DFT results

Q: What does rVV10 give for AlI6Rh (C2)?
A: The lowest q = 0 optical phonon frequency ν_opt (minus sign if imaginary) is 51.14 cm-1.

Q: What does PBEsol give for LiNO3 (R32)?
A: The formation energy from the elements is -1.07 eV/atom.
In the lab, LiNO3 (R-3c) shows a formation enthalpy of -483.1 kJ/mol (298 K).